Q: What does PBEsol give for B2Nb2S7O in Cm?
A: The formation energy referenced to the I41/amd phases of BNbO4 and BNbS4 is 103.7 meV atom⁻¹.

Q: What does LDA give for B2Nb2SO7 in Cm (remark: doubtful: it includes the strain energy of another functional's geometry)?
A: The formation energy referenced to the I41/amd phases of BNbO4 and BNbS4 is 179.3 meV atom⁻¹.